## Pb₂BiTaO₆ in Pmm2
PBEsol results
remark: doubtful: it includes the strain energy of another functional's geometry
formation energy from the elements: -1.77 eV atom⁻¹